{"formula": "am-SiO₂ with a surface OH concentration of 4.1 per nm²", "case": "N atom (in a molecule with no bond to the surface; bonded to 2 C and Si; accepting an H bond from O; one of 2 alike) of intact adsorbed SiH(NMe2)3, coverage 0.69 per nm²", "xc": "r²SCAN ΔSCF on r²SCAN+rVV10 geometries", "remark": "not checked against measurements; one small patch, and a learned potential made the glass; the surface is metastable, as it has a lower form", "N 1s binding energy shift with respect to N bound to 2 C and one Si in gaseous tris(dimethylamino)silane [eV]": 0.62, "N 1s XPS binding energy shift due to initial-state effects, relative to N attached to 2 C and Si in 3DMAS vapor [eV]": 1.40, "final-state (screening) part of the N 1s shift (relative to N bonded to 2 C and Si in gaseous SiH(NMe2)3) [eV]": -0.78}
{"formula": "beta-silicon nitride", "sg": "P6₃/m", "case": "Sn-for-Si substitution, charge 0, atom: N with 2 Si at 1.70 Å and 1 Sn at 1.97 Å, 2.0 Å from the defect", "xc": "PBEsol ΔSCF on r²SCAN geometries", "remark": "such values missed their lab check", "nitrogen 1s core-electron binding energy minus its value at the same site in the defect-free lattice [eV]": -0.30, "ΔEB(N 1s) relative to the perfect-crystal N site average [eV]": -0.20}
{"formula": "fluorinated m-HfO₂(1̄11) slab with 18.3 F atoms per nm² of surface", "case": "N atom (bonded to 2 C, and to Hf of the surface) of intact adsorbed pyridine, coverage 0.76 per nm²", "xc": "PBEsol ΔSCF on r²SCAN+rVV10 geometries", "remark": "not checked against measurements; the surface is metastable, as it has a lower form; a bond of the surface opens", "core-level N 1s binding-energy shift (relative to N bonded to 2 C in gaseous pyridine) [eV]": 1.40}
{"formula": "ruthenium (0001) bearing a complete H adlayer in the fcc positions", "case": "N atom (bonded to 2 H, and to 2 Ru of the surface) of intact adsorbed NH2, coverage 0.99 per nm²", "xc": "r²SCAN ΔSCF on r²SCAN+rVV10 geometries", "remark": "not checked against measurements; at best metastable, as a reacted form is lower; a bond of the surface opens", "shift in N 1s core ionisation energy (binding energy plus adsorbate-free surface work function) relative to nitrogen attached to 3 H in NH₃ gas [eV]": -2.40, "initial-state N 1s CLS vs N bonded to 3 H in NH₃(g), after adding Φ of the adsorbate-free surface [eV]": 2.32, "N 1s binding-energy shift due to final-state effects, relative to nitrogen bonded to 3 hydrogen atoms in gaseous NH₃, after adding the work function of the surface without adsorbates [eV]": -4.72}
{"formula": "alpha-Al2O3", "sg": "R-3c", "case": "N on O's site next to N on O's site, charge 0, atom: N with 1 N at 1.72 Å and 3 Al at 1.82 to 1.96 Å, part of the defect", "xc": "r²SCAN ΔSCF", "remark": "such values missed their lab check", "N 1s XPS chemical shift vs. N on the O site (q = -1) [eV]": 2.74, "initial-state term of ΔEB(N 1s) (reference: N on the O site, defect charge -1) [eV]": 3.12, "core-hole screening contribution to the N 1s binding-energy shift with respect to substitutional N_O with charge -1 [eV]": -0.38}
{"formula": "wurtzite GaN", "sg": "P63mc", "case": "P on N's site next to interstitial Ga, charge +1, atom: N with 5 Ga at 1.99 to 2.18 Å, 2.2 Å from the defect", "xc": "r²SCAN ΔSCF", "remark": "such values missed their lab check", "ΔBE(N 1s) vs. defect-free bulk [eV]": 0.70, "initial-state N 1s binding-energy shift with respect to the pristine crystal [eV]": 1.02, "screening contribution to the N 1s binding-energy shift with respect to the pristine crystal [eV]": -0.32}
{"formula": "atomistic model 2 of a layer of SiO₂ on top of Si₃N₄", "case": "N atom (bonded to 3 Si at 1.62 to 1.75 Å; 1.6 Å from the defect's centre; 6.2 Å into the amorphous Si3N4 from the interface) at a Si dangling bond (backed by three N) (charge +1; 6.4 Å into the amorphous Si3N4 from the interface) in a stack", "xc": "HSE06 ΔSCF", "remark": "atoms' shifts narrowly missed their lab check; one small model of the interface", "N 1s binding energy shift relative to the average inside the defect-free amorphous Si₃N₄ [eV]": 0.95}